InP (F-43m) with Ge on 1.56% of the In sites (3.1×10²⁰ cm⁻³), periodic array of neutral dopants, at the undoped r2SCAN+rVV10 lattice, no spin-orbit coupling | r2SCAN (remark: not checked against measurements; its carriers are neither clearly free nor bound) | conduction-band velocity normalised to the undoped value, after correction for supercell folding, at the energy to which one electron per dopant would fill the band 0.95 | spectral weight retained by the unfolded CB at the energy that one electron per dopant would fill it to 77 % | Ge contribution to the conduction band at the energy reached by filling it with one electron per dopant 1.9 % | projected weight of the undoped conduction band on the atom to be replaced, at the level one electron per dopant would reach 0.9 %
Sb-doped Si3Ge (P-4m2, 2.08% of Ge sites substituted, 2.5×10²⁰ cm⁻³), periodically doped ordered alloy, neutral impurities, r2SCAN cell parameters from before doping, excluding SOC | r2SCAN (remark: not checked against measurements) | band velocity renormalization v/v_undoped at the Fermi surface (corrected for Brillouin-zone folding) 1.01 | unfolded spectral weight at the Fermi level 98 % | fraction of the band's weight on antimony at the Fermi surface 2.9 % | projected weight of the undoped band on the atom to be replaced, at the Fermi surface 0.9 %
2H-phase MoSe2 (P63/mmc) with 2.08% P-for-Se substitution (dopant concentration 6.7×10²⁰ cm⁻³), bulk layered material, ordered neutral dopants, lattice constants fixed at pristine r2SCAN+rVV10 values, SOC neglected | LAK on r2SCAN+rVV10 geometries (remark: not checked against measurements) | band velocity renormalization v/v_undoped at the Fermi surface (corrected for Brillouin-zone folding) 0.96 | unfolded spectral weight at the Fermi level 73 % | fraction of the band's weight on phosphorus at the Fermi surface 5.9 % | projected weight of the undoped band on the atom to be replaced, at the Fermi surface 0.5 %
β-phase Ga2O3 (C2/m) doped on Ga sites to In/(In + Ga) = 1.67 at.% (6.3×10²⁰ In atoms/cm³), uncharged dopants in a regular array, each next to 6 oxygen atoms, r2SCAN lattice as before doping, SOC ignored | TASK on r2SCAN geometries (remark: not checked against measurements) | conduction-band velocity normalised to the undoped value, after correction for supercell folding, at the energy to which one electron per dopant would fill the band 1 | spectral weight retained by the unfolded CB at the energy that one electron per dopant would fill it to 100 % | In contribution to the conduction band at the energy reached by filling it with one electron per dopant 1.2 % | projected weight of the undoped conduction band on the atom to be replaced, at the level one electron per dopant would reach 0.9 %
4H-SiC (P63mc) doped with tin to 1.3×10²¹ cm⁻³ (2.78% of the carbon sites), neutral dopant in a periodic supercell, hexagonal site with 4 Si neighbors, undoped r2SCAN lattice parameters, 3m site symmetry, without SOC | HSE06 on r2SCAN geometries (remark: not checked against measurements; another form is close in energy, and other methods may prefer it) | conduction-band velocity normalised to the undoped value, after correction for supercell folding, at the energy to which one electron per dopant would fill the band 0.99 | spectral weight retained by the unfolded CB at the energy that one electron per dopant would fill it to 84 % | Sn contribution to the conduction band at the energy reached by filling it with one electron per dopant 4.5 % | projected weight of the undoped conduction band on the atom to be replaced, at the level one electron per dopant would reach 0.7 %
2H-MoS2 (P63/mmc) with As on 6.25% of the S sites (2.3×10²¹ cm⁻³), bulk layered crystal, periodic array of neutral dopants, at the undoped r2SCAN+rVV10 lattice, no spin-orbit coupling | TASK on r2SCAN+rVV10 geometries (remark: not checked against measurements; the band is ill-defined at some k-points; the mass is rough, as the band is strongly mixed) | band velocity renormalization v/v_undoped at the Fermi surface (corrected for Brillouin-zone folding) 0.95
phosphorus-doped SiGe (F-43m) with a dopant concentration of 7.3×10²⁰ atoms/cm³ (3.12% of the silicon replaced), periodically doped ordered alloy, neutral impurities, r2SCAN cell parameters from before doping, excluding SOC | LAK on r2SCAN geometries (remark: not checked against measurements) | band velocity renormalization v/v_undoped at the Fermi surface (corrected for Brillouin-zone folding) 0.93 | unfolded spectral weight at the Fermi level 77 % | fraction of the band's weight on phosphorus at the Fermi surface 7.8 % | projected weight of the undoped band on the atom to be replaced, at the Fermi surface 1.5 %
As-doped Si3Ge (P-4m2, 1.56% of Ge sites substituted, 1.9×10²⁰ cm⁻³), periodically doped ordered alloy, neutral impurities, r2SCAN cell parameters from before doping, excluding SOC | r2SCAN (remark: not checked against measurements) | band velocity renormalization v/v_undoped at the Fermi surface (corrected for Brillouin-zone folding) 0.99 | unfolded spectral weight at the Fermi level 93 % | fraction of the band's weight on arsenic at the Fermi surface 2.3 % | projected weight of the undoped band on the atom to be replaced, at the Fermi surface 0.6 %
SnO2 (P42/mnm) with Zr on 4.17% of the Sn sites (1.1×10²¹ cm⁻³), periodic array of neutral dopants, at the undoped r2SCAN lattice, no spin-orbit coupling | r2SCAN (remark: not checked against measurements) | conduction-band velocity normalised to the undoped value, after correction for supercell folding, at the energy to which one electron per dopant would fill the band 0.96 | spectral weight retained by the unfolded CB at the energy that one electron per dopant would fill it to 95 % | Zr contribution to the conduction band at the energy reached by filling it with one electron per dopant 0.4 % | projected weight of the undoped conduction band on the atom to be replaced, at the level one electron per dopant would reach 2.2 %
4H-SiC (P63mc) doped with germanium to 1.3×10²¹ cm⁻³ (2.78% of the silicon sites), neutral dopant in a periodic supercell, hexagonal site with 4 C neighbors, undoped r2SCAN lattice parameters, 3m site symmetry, without SOC | r2SCAN (remark: not checked against measurements; another form is close in energy, and other methods may prefer it) | conduction-band velocity normalised to the undoped value, after correction for supercell folding, at the energy to which one electron per dopant would fill the band 1 | spectral weight retained by the unfolded CB at the energy that one electron per dopant would fill it to 98 % | Ge contribution to the conduction band at the energy reached by filling it with one electron per dopant 1.5 % | projected weight of the undoped conduction band on the atom to be replaced, at the level one electron per dopant would reach 1.9 %
3C-SiC (F-43m) with As on 1.56% of the Si sites (7.6×10²⁰ cm⁻³), periodic array of neutral dopants, at the undoped r2SCAN lattice, no spin-orbit coupling | r2SCAN (remark: not checked against measurements) | band velocity renormalization v/v_undoped at the Fermi surface (corrected for Brillouin-zone folding) 0.99 | unfolded spectral weight at the Fermi level 99 % | fraction of the band's weight on arsenic at the Fermi surface 2.4 % | projected weight of the undoped band on the atom to be replaced, at the Fermi surface 1.1 %
P63mc phase of ZnO incorporating 2.6×10²¹ Sr atoms per cm³ in place of 6.25% of its Zn atoms, neutral dopants arranged periodically, fixed undoped r2SCAN cell, without spin-orbit interaction | HSE06 on r2SCAN geometries (remark: not checked against measurements) | conduction-band velocity normalised to the undoped value, after correction for supercell folding, at the energy to which one electron per dopant would fill the band 1.02 | spectral weight retained by the unfolded CB at the energy that one electron per dopant would fill it to 88 % | Sr contribution to the conduction band at the energy reached by filling it with one electron per dopant 1.3 % | projected weight of the undoped conduction band on the atom to be replaced, at the level one electron per dopant would reach 2.7 %